cubic Rb3TeF (Pm-3m) by PET-MAD-S 1.6+D3(BJ) (machine-learned potential) → volume 32.6 Å³ per atom
cubic barium niobium iridium oxide (Ba2NbIrO6) (Fm-3m), rubidium-for-barium substitution, sublattice concentration 1/6 by r2SCAN (remark: doubtful: two programs disagree under PBEsol) → substitution energy 3.38 eV
tetragonal intermetallic Ta2Ni3(100) surface (P4/nmm), t_film = 4.7 Å by r2SCAN → work function 4.25 eV
tetragonal intermetallic Ti2NiPd5 (I4/mmm) by MACE-MPA-0 (machine-learned potential) → formation energy -0.58 eV per atom
tetragonal MgBa2S2I2 (I4/mmm) by PBEsol → static dielectric constant 11.9
monoclinic zinc tungstate(010) surface (P2_1/c), t_film = 7.0 Å by GAM (remark: doubtful: it includes the strain energy of another functional's geometry) → surface energy 0.17 J/m²
delta-Ni2Al3, bismuth-for-aluminum substitution (6-fold site), sublattice concentration 1/18 by r2SCAN → lattice constant a 4.055 Å, lattice constant c 4.891 Å, mean distance from the doped site to its 6 nearest neighbours 2.529 Å, change in volume per atom 3.110 %
tetragonal nickel antimonide (Ni8Sb) (I4/mmm), (110) surface plane, t_film = 10.6 Å by GAM (remark: doubtful) → work function 4.59 eV
orthorhombic magnesium sesquicarbide (Pnnm) by PBEsol → calculated widest gap near the Fermi level 1.576 eV, calculated gap between filled and empty levels 1.576 eV
monoclinic copper (C2/m), substitutional iron (site 1 of 2), sublattice concentration 1/27 by r2SCAN → density of states within about 0.4 eV of the Fermi level 0.336 states/eV per atom, spin polarisation near the Fermi level -19.25 %, net spin moment of the cell 2.821 μB, largest spin moment on one atom 2.975 μB
tetragonal intermetallic Sr3CaZn2(110) surface (P4/mmm), t_film = 10.9 Å by optB88-vdW → density of states within about 0.2 eV of the Fermi level 0.852 states/eV per atom
cubic chromium gallium arsenide (Cr6GaAs) (Pm-3), mercury-for-gallium substitution, sublattice concentration 1/4 by PBEsol → substitution energy 2.69 eV
orthorhombic MgH2OCl2(001) surface (Pnma), t_film = 11.3 Å by HSE12 → electron affinity 2.42 eV
monoclinic potassium lithium magnesium oxide (KLiMgO2) (C2/m), neutral magnesium monovacancy, cell size N_atoms = 30 by r2SCAN → net spin moment of the cell 2 μB, largest spin moment on one atom 0.653 μB
rhombohedral Sr2AsCl (R-3m) by PET-OMat-S (machine-learned potential) (remark: without LO-TO splitting) → highest zone-center phonon frequency 159 cm⁻¹
tetragonal hafnium titanium bismuth antimonide (Hf2Ti2BiSb) (I4mm), (100) surface plane, t_film = 5.9 Å by r2SCAN → density of states within about 0.2 eV of the Fermi level 1.255 states/eV per atom
hexagonal rubidium molybdenum arsenide (Rb2Mo3As3) (P-6m2) by PBEsol → density of states within about 0.4 eV of the Fermi level 0.541 states/eV per atom
orthorhombic GaInPAs (P222_1), selenium-for-arsenic substitution, sublattice concentration 1/8 by vdW-DF-C09 → calculated widest gap near the Fermi level 0.294 eV, calculated gap between filled and empty levels 0.000 eV
Zn2SiO5 (Imm2), B substituting for Si, 1 in 4 by MS1 → calculated widest gap near the Fermi level 2.985 eV, calculated gap between filled and empty levels 0.000 eV
trigonal intermetallic TiTa3Co7Cu (P3m1), iridium-for-cobalt substitution (next to 6 Co), sublattice concentration 1/21 by N12 (remark: doubtful: it includes the strain energy of another functional's geometry) → substitution energy -0.23 eV
Cd6Te5Se (Cm) by PBEsol → hole mass (harmonic mean over directions) 0.159 m_e
YCuPb (P63mc), (10-10) surface, 11.8 Å film by r²SCAN+rVV10 (remark: doubtful: it includes the strain energy of another functional's geometry) → surface energy 1.61 J/m²
cubic intermetallic NiCuZnAl(110) surface (F-43m), t_film = 4.1 Å by vdW-DF3-opt1 (remark: doubtful: it includes the strain energy of another functional's geometry) → surface energy 1.56 J/m²
trigonal intermetallic Y3Zn2Ga(10-10) surface (P-3m1), t_film = 8.6 Å by r2SCAN → density of states within about 0.2 eV of the Fermi level 0.912 states/eV per atom